First-principles data

At the DFT-r2SCAN level, CuF6NaTi (P312) (remark: doubtful: the cell and its end members may not have kept one structure) shows an energy of mixing from Na2TiF6 and Cu2TiF6 in the P-31m structure of 3.039 meV/atom.